Simulation summary

- AlOF (space group Pmmn), sheet, 2 layers: PBEsol+D3(BJ) electron affinity (EA) 2.44 eV
- α-PbO2-type stannic oxide (space group Pbcn), (001) surface plane, 5.3-Å-thick slab: LDA electron affinity (EA) 6.71 eV [measured: SnO2 (P42/mnm): electron affinity = 4.8 eV]
- aluminum monoxycarbide (Al<sub>2</sub>CO) (space group P-6m2), (11-20) surface plane, 6.9-Å-thick slab: HSEsol electron affinity (EA) 2.63 eV
- BiSb<sub>3</sub>Se<sub>2</sub>Te<sub>4</sub> (space group Pm), two-dimensional structure, thickness of 2 layers: rSCAN (remark: doubtful) electron affinity (EA) 4.12 eV
- K<sub>2</sub>HCl (space group R-3m), (11-20) surface plane, 8.6-Å-thick slab: HSE06 electron affinity (EA) 0.96 eV
- Hg2ZnTe3 (space group Imm2), (010) surface, 20.6 Å film: PBEsol+D3 electron affinity (EA) 4.40 eV
- sodium bismuth sulfide (NaBiS<sub>2</sub>) (space group R-3m), (11-20) surface plane, 12.2-Å-thick slab: HSE06@PBE electron affinity (EA) 2.90 eV
- brucite H<sub>2</sub>MgO<sub>2</sub> (space group P-3m1), two-dimensional structure, layer number N = 1: vdW-DF-cx electron affinity (EA) 1.71 eV
- Cd2AsBr (space group P3m1), (11-20) surface, 6.7 Å film: PBEsol+D3(BJ) electron affinity (EA) 4.19 eV
- SnSiC2 (space group R3m), (11-20) surface, 10.0 Å film: GGA-PBEsol electron affinity (EA) 4.66 eV
- B1 aluminum nitride, (110) surface plane, 5.7-Å-thick slab: GGA-PBEsol electron affinity (EA) 3.86 eV [measured: AlN (wurtzite, P63mc): electron affinity = 1.9 eV (298 K)]
- ordered InTe<sub>0.5</sub>S<sub>0.5</sub> (space group Pmn2<sub>1</sub>), (100) surface plane, 4.2-Å-thick slab: HSE06 electron affinity (EA) 4.09 eV
- Li2HfN2 (space group P-3m1), (10-11) surface, 7.5 Å film: PW91 electron affinity (EA) 2.08 eV
- BiSbS<sub>2</sub>I<sub>2</sub> (space group Pmn2<sub>1</sub>), two-dimensional structure, layer number N = 1: HSE06 electron affinity (EA) 3.77 eV
- Bi3SbTe6, sheet: PW91 electron affinity (EA) 4.56 eV
- SnSSe (space group Cm), sheet, 1 layer: PBE+D3(BJ) (remark: doubtful) electron affinity (EA) 5.12 eV